Relaxed structures from a DFT study of interstitial H in amorphous In2O3 (in cells of 150 atoms)

They can include metastable forms and reference structures, such as a clean host or a free molecule. Learned potentials proposed many of the starting structures, and made any amorphous part.

A periodic cell (1 H, 60 In and 90 O atoms, charge -1), relaxed in HSE06:
151
Lattice="12.5495 0 0 0 12.5495 0 0 0 12.5495" pbc="T T T"
O 4.808 7.496 0.034
In 5.46 12.146 0.022
In 11.429 12.037 0.152
In 8.984 6.175 0.329
O 10.418 7.634 0.255
O 10.233 4.269 0.461
O 7.398 4.781 0.547
In 5.584 5.676 0.541
In 12.354 8.239 0.519
O 3.818 4.589 0.705
In 3.399 9.019 0.722
O 5.318 10.162 0.696
O 1.715 2.229 0.899
In 12.226 3.344 0.9
O 1.908 7.456 0.939
O 11.31 10.074 1.005
O 10.016 0.556 1.146
O 1.03 4.899 1.221
O 7.606 7.765 1.2
In 9.286 9.245 1.173
In 1.868 12.492 1.343
O 7.542 2.459 1.617
In 8.009 0.364 1.811
O 1.991 10.32 1.973
O 5.87 12.462 2.095
In 2.647 3.653 2.247
O 8.029 10.724 2.224
O 12.493 12.348 2.178
In 9.074 3.709 2.318
O 9.275 5.84 2.503
O 12.336 8.075 2.643
O 4.375 2.675 2.798
O 11.21 2.97 2.756
O 4.2 8.77 2.751
In 5.923 10.222 2.762
O 5.83 5.832 2.866
In 1.451 6.746 2.905
In 12.358 10.276 2.888
In 10.908 0.767 3.074
O 2.596 0.38 3.244
O 9.393 8.401 3.217
In 7.63 7.009 3.293
O 8.969 1.169 3.532
In 4.625 0.73 3.593
In 5.922 3.717 3.593
O 2.985 5.382 3.564
In 10.777 6.915 3.762
O 10.539 11.045 3.822
In 4.402 7.034 3.861
O 7.873 3.892 4.037
In 2.768 10.008 3.998
O 6.755 8.778 4.098
O 4.599 11.16 4.136
O 1.438 3.001 4.228
In 8.615 10.077 4.227
O 0.183 5.807 4.263
O 2.345 7.934 4.547
In 11.96 3.835 4.571
O 6.14 1.755 4.729
O 0.802 10.745 4.729
In 1.495 0.861 4.902
O 10.371 5.173 4.942
O 11.881 0.897 5.016
O 7.306 11.527 5.156
In 8.006 0.96 5.272
O 11.347 8.124 5.41
O 4.75 4.046 5.487
In 2.613 4.265 5.471
O 7.428 6.326 5.528
In 11.359 11.467 5.632
In 8.641 4.594 5.809
O 3.781 0.792 5.893
O 4.864 7.165 5.897
In 0.361 7.003 6.135
O 8.747 9.429 6.248
O 3.229 10.099 6.22
In 4.953 11.386 6.192
O 8.785 2.45 6.518
O 11.668 3.302 6.542
O 9.601 12.409 6.499
In 5.247 2.179 6.598
O 2.023 5.868 6.678
In 3.178 7.972 6.735
In 7.076 8.063 6.732
O 1.343 0.009 6.802
In 5.527 5.377 6.902
In 10.76 1.533 7.095
In 1.316 10.496 7.134
O 2.311 3.101 7.2
In 10.378 8.454 7.239
In 7.915 11.201 7.232
O 6.213 0.2 7.292
O 11.653 10.31 7.259
O 6.082 9.93 7.388
O 1.286 8.414 7.502
O 11.488 6.569 7.687
O 6.35 3.576 7.835
In 2.631 1.131 7.946
O 8.909 4.752 7.887
In 11.068 4.546 8.132
O 8.66 7.714 8.248
O 6.356 6.641 8.281
O 11.802 0.406 8.543
O 4.035 5.263 8.451
O 4.405 2.038 8.601
In 8.203 2.758 8.577
In 1.988 4.714 8.654
O 3.773 8.488 8.71
O 3.786 11.841 8.966
O 10.327 2.649 9.053
O 8.665 10.751 9.078
O 0.203 3.824 9.216
H 0.888 6.263 9.322
In 5.002 10.091 9.313
O 1.051 10.546 9.323
In 11.425 10.976 9.279
In 5.647 0.595 9.38
In 8.059 5.91 9.403
O 10.773 8.894 9.416
O 7.685 0.997 9.503
In 12.462 1.865 9.82
In 4.846 3.807 9.752
In 11.742 7.044 9.804
In 4.841 6.943 9.861
In 1.98 8.597 9.92
O 1.928 1.209 10.012
In 8.693 8.866 10.039
O 10.424 5.484 10.098
O 6.167 8.64 10.211
O 8.135 3.661 10.562
O 2.866 6.805 10.594
O 5.998 11.501 10.596
O 2.792 3.979 10.679
In 2.298 11.696 10.655
O 5.747 5.325 10.835
In 8.344 11.953 10.79
O 10.461 11.825 10.901
In 10.179 3.619 11.021
O 8.21 7.065 11.079
O 0.357 8.088 11.133
O 5.225 2.256 11.233
O 3.112 9.833 11.275
In 3.004 2.203 11.714
O 11.723 2.351 11.694
O 8.313 9.939 11.868
O 0.835 12.046 12.098
In 7.065 2.799 12.181
In 2.412 5.69 12.211
In 6.518 8.715 12.241
O 7.373 0.522 12.302
O 3.476 0.21 12.359

A periodic cell (1 H, 60 In and 90 O atoms, charge -1), relaxed in r2SCAN:
151
Lattice="12.5495 0 0 0 12.5495 0 0 0 12.5495" pbc="T T T"
In 11.418 12.11 0.161
O 10.415 7.59 0.309
In 8.969 6.119 0.384
In 12.359 8.266 0.445
O 7.324 4.769 0.51
In 5.521 5.697 0.53
O 10.14 4.148 0.556
O 3.737 4.618 0.644
In 3.366 8.998 0.64
O 5.312 10.102 0.608
O 1.855 7.445 0.821
O 1.729 2.224 0.868
In 12.23 3.376 0.949
O 11.305 10.086 0.958
O 9.988 0.624 1.181
O 7.536 7.76 1.243
In 9.278 9.229 1.194
In 1.87 12.487 1.313
O 1.005 4.865 1.567
O 7.386 2.499 1.779
In 7.988 0.367 1.867
O 1.973 10.291 1.942
O 5.867 12.409 2.06
O 8.043 10.724 2.247
O 12.49 12.356 2.168
In 2.646 3.636 2.281
In 9.12 3.619 2.466
O 9.273 5.802 2.536
O 12.343 8.064 2.621
O 4.22 8.704 2.637
O 4.378 2.609 2.701
In 5.942 10.139 2.688
O 11.252 2.959 2.837
O 5.83 5.794 2.807
In 1.437 6.688 2.866
In 12.362 10.261 2.864
In 10.925 0.772 3.111
O 2.597 0.304 3.226
O 9.405 8.385 3.228
In 7.628 6.962 3.331
In 5.996 3.612 3.444
In 4.625 0.683 3.57
O 8.987 1.278 3.553
O 3.016 5.371 3.598
In 10.805 6.921 3.798
In 4.405 7.008 3.831
O 10.529 11.066 3.8
In 2.779 9.999 3.958
O 7.87 3.938 4.118
O 6.764 8.762 4.108
O 4.636 11.095 4.083
O 1.488 2.972 4.277
O 0.227 5.818 4.345
In 8.617 10.036 4.269
O 2.368 7.94 4.512
In 12.024 3.844 4.643
O 6.181 1.707 4.662
O 0.795 10.75 4.734
In 1.539 0.852 4.905
O 10.399 5.173 4.981
O 11.889 0.916 5.067
O 7.342 11.511 5.177
In 8.039 0.958 5.313
O 4.795 4.015 5.437
In 2.667 4.274 5.5
O 11.362 8.128 5.469
O 7.472 6.346 5.565
In 11.346 11.434 5.633
O 3.795 0.783 5.82
O 4.901 7.165 5.85
In 8.675 4.609 5.88
In 5.035 11.353 6.133
In 0.383 6.97 6.182
O 3.264 10.11 6.197
O 8.833 9.42 6.317
In 5.272 2.175 6.532
O 8.885 2.478 6.518
O 9.637 12.435 6.535
O 11.766 3.42 6.668
O 2.11 5.902 6.734
In 3.223 7.978 6.693
O 1.366 0.018 6.802
In 5.648 5.391 6.802
In 7.18 8.088 6.813
In 10.86 1.595 7.05
In 1.331 10.513 7.097
O 6.247 0.22 7.241
O 2.284 3.111 7.245
O 11.653 10.332 7.301
In 7.973 11.211 7.282
In 10.518 8.399 7.399
O 6.126 9.953 7.412
O 1.322 8.44 7.504
O 6.427 3.552 7.776
O 11.698 6.621 7.857
In 2.644 1.128 7.964
O 8.886 4.793 7.982
In 11.025 4.713 8.226
O 6.384 6.692 8.241
O 4.188 5.233 8.37
O 8.772 7.691 8.363
O 11.922 0.554 8.53
O 4.448 2.026 8.541
In 8.261 2.735 8.569
In 2.164 4.766 8.661
O 3.764 8.477 8.697
O 3.793 11.858 8.985
O 10.425 2.72 9.094
O 8.778 10.746 9.105
In 5.684 0.58 9.34
In 4.983 10.081 9.312
O 1.015 10.595 9.288
In 11.401 11.184 9.255
O 7.751 0.921 9.409
O 0.271 4.215 9.398
In 7.928 5.892 9.532
O 10.845 9.11 9.602
In 4.981 3.765 9.683
In 1.808 8.561 9.748
In 12.514 2.07 9.816
In 4.763 6.929 9.807
O 1.917 1.251 10.017
O 6.187 8.628 10.148
H 11.551 8.611 10.139
In 8.764 8.856 10.111
O 2.521 6.564 10.174
O 10.34 5.359 10.315
O 8.036 3.535 10.583
O 2.949 3.923 10.586
O 6.049 11.494 10.578
In 2.277 11.676 10.636
O 5.871 5.359 10.698
In 8.348 11.957 10.811
In 12.251 5.839 10.934
O 0.118 7.992 10.92
O 10.456 12.031 10.899
In 10.035 3.422 11.131
O 5.242 2.198 11.209
O 8.157 7.101 11.187
O 3.013 9.729 11.185
In 3.053 2.193 11.708
O 11.748 2.331 11.737
O 8.323 9.957 11.9
In 2.26 5.614 12.11
O 0.824 11.986 12.092
In 6.526 8.63 12.175
O 3.476 0.157 12.323
O 7.392 0.564 12.334
In 6.992 2.774 12.282
O 4.685 7.423 12.296
In 5.474 12.121 12.541

A periodic cell (1 H, 60 In and 90 O atoms, charge -1), relaxed in HSE06:
151
Lattice="12.5495 0 0 0 12.5495 0 0 0 12.5495" pbc="T T T"
In 11.42 12.047 0.16
O 10.392 7.58 0.336
In 8.932 6.123 0.377
In 12.339 8.227 0.447
O 7.269 4.79 0.475
O 10.14 4.176 0.56
In 5.502 5.733 0.637
O 5.312 10.098 0.621
O 3.722 4.667 0.664
In 3.356 8.988 0.667
O 1.838 7.439 0.848
O 1.759 2.237 0.855
In 12.221 3.398 0.954
O 11.316 10.052 0.967
O 10.009 0.571 1.173
O 7.516 7.757 1.228
In 9.268 9.217 1.197
In 1.866 12.5 1.321
O 0.981 4.838 1.637
O 7.461 2.502 1.748
In 8.004 0.364 1.846
O 1.988 10.303 1.968
O 5.875 12.422 2.057
O 8.042 10.716 2.243
O 12.492 12.329 2.17
In 2.652 3.638 2.274
In 9.126 3.653 2.47
O 9.214 5.814 2.526
O 12.327 8.046 2.625
O 4.229 8.701 2.65
O 4.398 2.642 2.718
In 5.942 10.148 2.691
O 11.238 2.948 2.831
O 5.822 5.804 2.852
In 1.407 6.666 2.882
In 12.374 10.246 2.871
In 10.935 0.759 3.098
O 2.596 0.365 3.221
O 9.393 8.385 3.23
In 7.615 6.992 3.333
O 8.995 1.208 3.548
In 5.989 3.623 3.511
In 4.629 0.696 3.556
O 2.999 5.362 3.606
In 10.788 6.93 3.808
In 4.359 7.003 3.834
O 10.551 11.041 3.816
In 2.783 9.986 3.965
O 7.876 3.887 4.137
O 6.778 8.787 4.111
O 4.629 11.109 4.071
O 1.478 2.979 4.307
In 8.627 10.054 4.261
O 0.209 5.822 4.374
O 2.362 7.935 4.498
In 12.018 3.848 4.632
O 6.177 1.699 4.678
O 0.802 10.727 4.737
In 1.552 0.869 4.919
O 10.364 5.145 4.903
O 11.904 0.907 5.058
O 7.363 11.525 5.187
In 8.048 0.971 5.305
O 4.79 4.007 5.455
In 2.664 4.27 5.509
O 11.353 8.108 5.479
O 7.474 6.341 5.556
In 11.356 11.453 5.633
O 3.807 0.782 5.818
O 4.86 7.14 5.832
In 8.682 4.609 5.883
In 5.038 11.359 6.111
In 0.376 6.964 6.197
O 3.273 10.103 6.186
O 8.838 9.429 6.304
In 5.275 2.162 6.546
O 8.866 2.478 6.537
O 9.649 12.447 6.54
O 11.709 3.435 6.646
O 2.095 5.886 6.739
In 3.22 7.98 6.7
O 1.398 0.008 6.802
In 5.638 5.397 6.797
In 7.199 8.102 6.779
In 10.844 1.608 7.063
In 1.34 10.504 7.081
O 6.228 0.197 7.248
O 2.304 3.091 7.246
O 11.663 10.349 7.295
In 7.978 11.215 7.271
In 10.515 8.409 7.391
O 6.127 9.952 7.377
O 1.326 8.438 7.496
O 6.423 3.552 7.77
O 11.663 6.615 7.829
In 2.657 1.115 7.978
O 8.868 4.808 7.995
In 11.016 4.716 8.242
O 6.356 6.75 8.177
O 4.189 5.229 8.358
O 8.765 7.72 8.355
O 11.922 0.58 8.536
O 4.462 2.01 8.552
In 8.254 2.748 8.589
In 2.186 4.739 8.652
O 3.75 8.505 8.698
O 3.793 11.845 9.014
O 10.423 2.734 9.089
O 8.708 10.729 9.11
In 11.46 11.196 9.25
In 5.692 0.566 9.34
In 5.019 10.081 9.263
O 1.036 10.597 9.283
O 7.747 0.919 9.398
O 0.294 4.208 9.362
In 7.863 5.949 9.481
O 10.861 9.127 9.583
In 4.993 3.765 9.676
In 12.522 2.088 9.815
In 4.75 6.931 9.781
In 1.815 8.566 9.773
O 1.914 1.248 10.014
H 11.555 8.616 10.117
In 8.806 8.86 10.119
O 2.56 6.581 10.182
O 6.129 8.609 10.164
O 10.413 5.353 10.315
O 8.066 3.476 10.618
O 2.979 3.917 10.577
O 5.934 5.38 10.576
O 6.038 11.486 10.575
In 2.286 11.665 10.657
In 8.35 11.954 10.797
In 12.305 5.813 10.928
O 0.111 7.979 10.916
O 10.464 11.974 10.891
In 10.048 3.453 11.135
O 5.245 2.225 11.222
O 8.191 7.103 11.152
O 2.938 9.716 11.248
In 3.057 2.183 11.688
O 11.769 2.401 11.723
O 8.323 9.939 11.897
In 2.269 5.633 12.105
O 0.826 12.02 12.097
In 6.515 8.637 12.168
O 3.484 0.156 12.324
O 7.386 0.536 12.325
In 6.995 2.774 12.287
O 4.694 7.418 12.342
In 5.475 12.105 12.543

A periodic cell (60 In and 90 O atoms), relaxed in r2SCAN:
150
Lattice="12.5495 0 0 0 12.5495 0 0 0 12.5495" pbc="T T T"
In 5.452 12.167 0.016
O 10.437 7.631 0.19
In 11.396 12.113 0.177
In 8.975 6.168 0.344
O 10.176 4.218 0.504
In 5.511 5.721 0.511
In 12.352 8.336 0.547
O 7.347 4.812 0.553
In 3.355 9.03 0.648
O 5.284 10.136 0.648
O 3.704 4.704 0.667
O 1.869 7.441 0.812
O 1.701 2.24 0.893
In 12.199 3.311 0.941
O 11.246 10.13 1.049
O 9.968 0.645 1.177
O 7.541 7.772 1.211
In 9.262 9.257 1.172
O 0.956 4.92 1.251
In 1.85 12.497 1.329
O 7.37 2.523 1.731
In 7.958 0.395 1.856
O 1.946 10.291 1.941
O 5.835 12.436 2.091
In 2.625 3.684 2.238
O 8.003 10.737 2.236
O 12.472 12.394 2.193
In 9.081 3.67 2.374
O 9.296 5.84 2.508
O 4.34 2.645 2.723
O 12.348 8.099 2.663
O 4.178 8.702 2.654
In 5.902 10.18 2.729
O 11.203 2.983 2.812
O 5.801 5.827 2.802
In 1.445 6.733 2.856
In 12.328 10.315 2.909
In 10.871 0.785 3.116
O 2.572 0.323 3.24
O 9.391 8.403 3.214
In 7.619 6.967 3.309
In 5.981 3.634 3.428
In 4.591 0.713 3.596
O 8.932 1.27 3.55
O 2.971 5.391 3.568
In 10.784 6.919 3.783
O 10.501 11.087 3.837
In 4.404 7.022 3.868
In 2.749 9.992 3.981
O 7.867 3.979 4.054
O 6.727 8.752 4.107
O 4.576 11.108 4.113
O 1.443 3.004 4.23
In 8.586 10.067 4.239
O 0.205 5.825 4.284
In 11.975 3.854 4.617
O 2.341 7.934 4.558
O 6.143 1.758 4.678
O 0.793 10.763 4.751
In 1.474 0.871 4.884
O 10.398 5.212 5.026
O 11.844 0.927 5.056
O 7.263 11.517 5.16
In 7.987 0.959 5.309
O 4.753 4.057 5.462
In 2.619 4.282 5.484
O 7.426 6.337 5.533
O 11.345 8.097 5.476
In 11.313 11.478 5.668
In 8.642 4.611 5.843
O 3.784 0.791 5.854
O 4.888 7.191 5.91
In 0.402 7.02 6.16
In 4.98 11.377 6.171
O 8.77 9.446 6.272
O 3.245 10.091 6.257
O 8.81 2.479 6.52
O 9.571 12.436 6.518
In 5.246 2.204 6.556
O 11.747 3.346 6.611
O 2.062 5.903 6.736
In 7.101 8.082 6.733
O 1.323 0.061 6.795
In 3.21 7.972 6.782
In 5.553 5.387 6.875
In 10.786 1.568 7.089
In 1.314 10.544 7.103
O 2.323 3.152 7.239
O 6.237 0.238 7.269
In 10.424 8.459 7.315
O 11.657 10.32 7.282
In 7.906 11.21 7.259
O 6.058 9.931 7.423
O 1.319 8.454 7.559
O 6.368 3.596 7.832
In 2.622 1.16 7.942
O 8.975 4.771 7.913
O 11.72 6.625 7.934
In 11.116 4.612 8.185
O 6.434 6.62 8.272
O 8.702 7.693 8.258
O 11.814 0.435 8.543
O 4.073 5.364 8.52
O 4.414 2.05 8.571
In 8.228 2.771 8.582
In 2.016 4.773 8.709
O 3.764 8.346 8.851
O 3.781 11.863 8.954
O 10.367 2.684 9.088
O 8.706 10.802 9.091
O 0.224 3.94 9.332
O 1.046 10.631 9.275
In 11.405 11.012 9.312
In 5.652 0.6 9.363
In 4.927 10.1 9.362
O 7.69 1.018 9.511
In 8.133 5.899 9.451
O 10.738 8.936 9.451
In 4.889 3.796 9.712
In 12.466 1.915 9.823
In 1.854 8.633 9.818
In 5.025 6.958 9.852
O 1.934 1.252 10.019
In 8.647 8.905 10.025
In 11.71 7.125 10.071
O 6.272 8.719 10.137
O 10.417 5.521 10.208
O 1.571 6.45 10.187
O 8.122 3.696 10.565
O 6.004 11.517 10.609
In 2.271 11.72 10.646
O 2.852 4.004 10.672
O 5.767 5.297 10.843
In 8.338 11.993 10.819
O 10.448 11.91 10.921
In 10.166 3.588 11.059
O 8.147 7.101 11.12
O 0.228 8.543 11.132
O 5.212 2.248 11.232
O 3.12 9.805 11.167
In 3.02 2.215 11.721
O 11.714 2.304 11.73
O 8.301 9.974 11.887
In 2.211 5.646 12.079
O 0.807 12.026 12.1
In 7.03 2.839 12.216
O 4.678 7.471 12.21
In 6.518 8.718 12.201
O 3.453 0.192 12.346
O 7.369 0.595 12.334
